DFT results

vacancy-compensated Mg-doped Pca2₁ Hf0.5Zr0.5O2, Mg on 3.12% of cation sites and vacancies on 1.56% of O sites, coherently strained (001) film, 0% biaxial, disorder represented by one Zr16Hf15MgO63 quasirandom cell, single ferroelectric domain, 1-axis long, 3-axis parallel to the fluorite-referenced polarization by DFT (r2SCAN) (remark: not checked against measurements) → elastic stiffness coefficient c44 (Voigt notation) 85 GPa, elastic stiffness coefficient c55 (Voigt notation) 79 GPa, elastic stiffness coefficient c66 (Voigt notation) 118 GPa
polar orthorhombic (Pca21) ZrO2, (001) film at -3% biaxial strain, single domain, axis 1 the long one and 3 along the polarization as counted from fluorite by DFT (LDA) (remark: not checked against measurements) → elastic stiffness coefficient c44 (Voigt notation) 91 GPa, elastic stiffness coefficient c55 (Voigt notation) 109 GPa, elastic stiffness coefficient c66 (Voigt notation) 157 GPa
polar orthorhombic (Pca21) ZrO2 with Sr on 3.12% of the cation sites and compensating vacancies on 1.56% of the O sites, (111) film at +3% biaxial strain, one quasi-random Zr31SrO63 cell, single domain, axis 1 the long one and 3 along the polarization as counted from fluorite by DFT (r2SCAN) (remark: not checked against measurements; the polar phase is strongly distorted) → elastic stiffness coefficient c44 (Voigt notation) 53 GPa, elastic stiffness coefficient c55 (Voigt notation) 8 GPa, elastic stiffness coefficient c66 (Voigt notation) 55 GPa
polar orthorhombic (Pca21) Hf0.5Zr0.5O2, (001) film at -1% biaxial strain, one quasi-random Hf16Zr16O64 cell, single domain, axis 1 the long one and 3 along the polarization as counted from fluorite by DFT (PBEsol) (remark: not checked against measurements) → elastic stiffness coefficient c44 (Voigt notation) 88 GPa, elastic stiffness coefficient c55 (Voigt notation) 95 GPa, elastic stiffness coefficient c66 (Voigt notation) 137 GPa
Zn,Mo-codoped polar orthorhombic ZrO2 (Pca2₁) with 3.12% Zn and 3.12% Mo on the cation sites, no applied stress, random alloy modelled by one Zr30ZnMoO64 SQS, single-domain, axis convention: 1 the longest axis, 3 parallel to P on the fluorite-referenced branch by DFT (PBEsol) (remark: not checked against measurements) → elastic stiffness coefficient c44 (Voigt notation) 76 GPa, elastic stiffness coefficient c55 (Voigt notation) 76 GPa, elastic stiffness coefficient c66 (Voigt notation) 105 GPa
vacancy-compensated Er-doped Pca2₁ ZrO2, Er on 12.5% of cation sites and vacancies on 3.12% of O sites, no applied stress, random alloy modelled by one Zr28Er4O62 SQS, single-domain, axis convention: 1 the longest axis, 3 parallel to P on the fluorite-referenced branch by r2SCAN+rVV10 (remark: not checked against measurements; a more distorted form of the stress-free polar phase is lower) → elastic stiffness coefficient c44 (Voigt notation) 71 GPa, elastic stiffness coefficient c55 (Voigt notation) 69 GPa, elastic stiffness coefficient c66 (Voigt notation) 101 GPa
vacancy-compensated Mg-doped Pca2₁ ZrO2, Mg on 9.38% of cation sites and vacancies on 4.69% of O sites, no applied stress, random alloy modelled by one Zr29Mg3O61 SQS, single-domain, axis convention: 1 the longest axis, 3 parallel to P on the fluorite-referenced branch by DFT (r2SCAN) (remark: not checked against measurements; a more distorted form of the stress-free polar phase is lower) → elastic stiffness coefficient c44 (Voigt notation) 62 GPa, elastic stiffness coefficient c55 (Voigt notation) 63 GPa, elastic stiffness coefficient c66 (Voigt notation) 78 GPa
vacancy-compensated Y-doped Pca2₁ Hf0.5Zr0.5O2, Y on 6.25% of cation sites and vacancies on 1.56% of O sites, coherently strained (111) film, +1% biaxial, disorder represented by one Hf15Zr15Y2O63 quasirandom cell, single ferroelectric domain, 1-axis long, 3-axis parallel to the fluorite-referenced polarization by DFT (r2SCAN) (remark: not checked against measurements) → elastic stiffness coefficient c44 (Voigt notation) 82 GPa, elastic stiffness coefficient c55 (Voigt notation) 67 GPa, elastic stiffness coefficient c66 (Voigt notation) 106 GPa
vacancy-compensated La-doped Pca2₁ HfO2, La on 6.25% of cation sites and vacancies on 1.56% of O sites, coherently strained (001) film, -1% biaxial, disorder represented by one Hf30La2O63 quasirandom cell, single ferroelectric domain, 1-axis long, 3-axis parallel to the fluorite-referenced polarization by DFT (r2SCAN) (remark: not checked against measurements) → elastic stiffness coefficient c44 (Voigt notation) 93 GPa, elastic stiffness coefficient c55 (Voigt notation) 86 GPa, elastic stiffness coefficient c66 (Voigt notation) 124 GPa
Ce-substituted Pca2₁ ZrO2, 3.12% of cation sites, no applied stress, random alloy modelled by one Zr31CeO64 SQS, single-domain, axis convention: 1 the longest axis, 3 parallel to P on the fluorite-referenced branch by DFT (LDA) (remark: not checked against measurements) → elastic stiffness coefficient c44 (Voigt notation) 86 GPa, elastic stiffness coefficient c55 (Voigt notation) 91 GPa, elastic stiffness coefficient c66 (Voigt notation) 127 GPa
Ce-substituted Pca2₁ HfO2, 6.25% of cation sites, coherently strained (111) film, -2% biaxial, disorder represented by one Hf30Ce2O64 quasirandom cell, single ferroelectric domain, 1-axis long, 3-axis parallel to the fluorite-referenced polarization by r2SCAN+rVV10 (remark: not checked against measurements) → elastic stiffness coefficient c44 (Voigt notation) 98 GPa, elastic stiffness coefficient c55 (Voigt notation) 102 GPa, elastic stiffness coefficient c66 (Voigt notation) 142 GPa
Ce-substituted Pca2₁ HfO2, 12.5% of cation sites, coherently strained (001) film, +2% biaxial, disorder represented by one Hf28Ce4O64 quasirandom cell, single ferroelectric domain, 1-axis long, 3-axis parallel to the fluorite-referenced polarization by DFT (LDA) (remark: not checked against measurements) → elastic stiffness coefficient c44 (Voigt notation) 85 GPa, elastic stiffness coefficient c55 (Voigt notation) 76 GPa, elastic stiffness coefficient c66 (Voigt notation) 107 GPa
Pca2₁ ZrO2 with an uncompensated oxygen-vacancy concentration of 3.12% of the O sublattice, mechanically free, Zr32O62 cell, monodomain, long axis as 1, polarization as 3, sign of P taken from the fluorite reference by DFT (LDA) (remark: not checked against measurements) → elastic stiffness coefficient c44 (Voigt notation) 86 GPa, elastic stiffness coefficient c55 (Voigt notation) 94 GPa, elastic stiffness coefficient c66 (Voigt notation) 131 GPa
Sn-substituted Pca2₁ ZrO2, 6.25% of cation sites, no applied stress, random alloy modelled by one Zr30Sn2O64 SQS, single-domain, axis convention: 1 the longest axis, 3 parallel to P on the fluorite-referenced branch by DFT (LDA) (remark: not checked against measurements) → elastic stiffness coefficient c44 (Voigt notation) 86 GPa, elastic stiffness coefficient c55 (Voigt notation) 88 GPa, elastic stiffness coefficient c66 (Voigt notation) 128 GPa
vacancy-compensated Ca-doped Pca2₁ ZrO2, Ca on 6.25% of cation sites and vacancies on 3.12% of O sites, no applied stress, random alloy modelled by one Zr30Ca2O62 SQS, single-domain, axis convention: 1 the longest axis, 3 parallel to P on the fluorite-referenced branch by DFT (PBEsol) (remark: not checked against measurements; the polar phase is strongly distorted) → elastic stiffness coefficient c44 (Voigt notation) 66 GPa, elastic stiffness coefficient c55 (Voigt notation) 56 GPa, elastic stiffness coefficient c66 (Voigt notation) 78 GPa
polar orthorhombic (Pca21) ZrO2 with Y on 6.25% of the cation sites and compensating vacancies on 1.56% of the O sites, with the dopants filling adjacent cation planes in turn, normal to the polar phase's b axis, stress-free, Zr30Y2O63 cell, single domain, axis 1 the long one and 3 along the polarization as counted from fluorite by r2SCAN+rVV10 (remark: not checked against measurements) → elastic stiffness coefficient c44 (Voigt notation) 82 GPa, elastic stiffness coefficient c55 (Voigt notation) 76 GPa, elastic stiffness coefficient c66 (Voigt notation) 112 GPa